Computed values

Formula, Space group, System, Functional, Result
TiSn3S4Se4, Cm, under uniaxial strain of -3% in the [100] direction, PBEsol, E(ε) − E(0) 4.239 meV per atom; uniaxial stress (tension positive) -1.787 GPa
ordered Mg0.5Zn0.5O, P3m1, under uniaxial strain of -3% in the [0001] direction, vdW-DF-C09, E(ε) − E(0) 2.092 meV per atom; uniaxial stress (tension positive) -1.545 GPa
2H-aluminum phosphide, -, under uniaxial strain of +1% in the [11-20] direction, LDA, E(ε) − E(0) 0.807 meV per atom; uniaxial stress (tension positive) 1.288 GPa
ordered Hf0.25Zr0.5Ti0.25O2, I-42m, -2% biaxial strain parallel to (110), MACE-MPA-0 (machine-learned potential), E(ε) − E(0) 2.506 meV per atom; mean in-plane normal stress in the tension-positive convention -2.278 GPa